Crystal, Symmetry, Case, expt., Functional, Remark, Result
Ba2ScAuSe6, "Fm-3m, cubic", -, -, r²SCAN, -, calculated density 5.906 g/cm^3; mean nearest-neighbor separation 2.789 Å; a-axis lattice constant 10.37 Å; average distance from the Se site to its 2 nearest neighbors 2.591 Å
FeOF (iron oxyfluoride), "P4_12_12, tetragonal", -, "FeOF (rutile, P42/mnm): density = 4.56 g/cm³ (X-ray density, X-ray cell)", r²SCAN, not the ground state, calculated density 4.409 g/cm^3; mean nearest-neighbor separation 1.938 Å; a-axis lattice constant 4.794 Å; cell parameter along the c axis 5.955 Å; average distance from the Fe site to its 6 nearest neighbors 2.027 Å
NiAgRu6, P2/m, -, -, GGA-PBEsol, -, calculated density 11.93 g/cm^3; mean nearest-neighbor separation 2.617 Å; a-axis lattice constant 4.614 Å; b lattice parameter 2.667 Å; cell parameter along the c axis 8.882 Å; β (conventional cell) 100.2 deg
AlO, P41212, -, -, r²SCAN, -, calculated density 2.357 g/cm^3; mean nearest-neighbor separation 1.772 Å; a-axis lattice constant 5.241 Å; cell parameter along the c axis 8.821 Å; average distance from the Al site to its 3 nearest neighbors 1.809 Å
SrB2S4, "I4/m, tetragonal", -, -, r²SCAN, -, calculated density 2.882 g/cm^3; mean nearest-neighbor separation 2.087 Å; a-axis lattice constant 7.325 Å; cell parameter along the c axis 5.100 Å; d_min(Sr–any atom) 3.022 Å
Fe2PdPt6, "C2/m, monoclinic", -, -, GGA-PBEsol, -, calculated density 17.86 g/cm^3; mean nearest-neighbor separation 2.691 Å; a-axis lattice constant 8.626 Å; b lattice parameter 3.853 Å; cell parameter along the c axis 8.189 Å; β (conventional cell) 108.4 deg
TlYbSe2, "P6_3/mmc, hexagonal", -, -, GGA-PBEsol, -, calculated density 8.262 g/cm^3; mean nearest-neighbor separation 2.914 Å; a-axis lattice constant 4.026 Å; cell parameter along the c axis 15.33 Å; average distance from the Tl site to its 6 nearest neighbors 3.247 Å
BaSrLa2N2O2, "R3m, rhombohedral", "R3m ordered phase, 30% dissimilar pairs", -, HSE, -, calculated density 6.091 g/cm^3; mean nearest-neighbor separation 2.548 Å; a-axis lattice constant 3.764 Å; cell parameter along the c axis 75.03 Å